Compound & Space group & Case & Theory & Result \\
\hline
CdZnS2 & P3m1 & - & DFT-PBEsol & lowest optical phonon frequency at Γ (imaginary shown as negative) 49.43 1/cm; orientationally averaged electronic relative permittivity ε$_r$,∞ 6.185; static refractive index n(0) averaged over directions 2.487 \\
Ge$_7$Si & Pmm2 & +1.5% (100) biaxial strain & GFN1-xTB (tight binding) & lowest optical phonon frequency at Γ (imaginary shown as negative) 62.86 1/cm \\
GaTe & - & 2D form & PET-OMAD-S (machine-learned potential) & lowest optical phonon frequency at Γ (imaginary shown as negative) 42.47 1/cm \\
Au$_2$Sc & P6/mmm & at a pressure of 3 GPa & DFT (r2SCAN) & lowest optical phonon frequency at Γ (imaginary shown as negative) 47.73 1/cm \\